| Crystal | Symmetry | Case | Method | Remark | Result |
|---|---|---|---|---|---|
| W3Rh | No. 221 | - | DFT-HSE06 | doubtful: it includes the strain energy of another functional's geometry | formation enthalpy 0.20 eV atom⁻¹ |
| CsKS | No. 166 | - | TASK | - | average electron effective mass 0.45 m_0 |
| PtAg5 | Cmmm | - | DFT-r2SCAN | - | mean atomic volume 16.8 Å3/atom |
| Ag2HgGeS2Te2 | No. 5 | uniaxial strain ε = -1.5% along [010] | DFT-r2SCAN | - | mean atomic volume 27.0 Å3/atom |